* B11 TiCu(101) surface, 8.3 Å film: PBE specific surface energy 2.16 J/m²